Computed values

Cr<sub>3</sub>MnSe<sub>4</sub> (P2/m) was studied in r2SCAN, where its magnetic moment equals 0.1 μB per atom.
Within PBEsol, In<sub>3</sub>GaTe<sub>2</sub>Se<sub>2</sub> (C2) ((010) biaxial strain, ε = +2.25%) is found to have a unit cell dimension a of 10.77 Å, a unit-cell edge length b of 8.037 Å, a c-axis lattice parameter of 6.820 Å, a density of 6.007 g/cc, a mean nearest-neighbour distance of 2.738 Å and a minimum first-shell distance around Ga of 2.455 Å.